Calculated properties

| Formula | Case | Method | Remark | C_Q (e²qQ/h) of ⁷¹Ga [MHz] |
|---|---|---|---|---|
| a-InGaZnO4 | Ga atom (bonded to 4 O at 1.80 to 1.92 Å), melt-quench model no. 3, without defects | HSE06 on r2SCAN geometries | such values missed their lab check; a learned potential made the glass | -31.9 |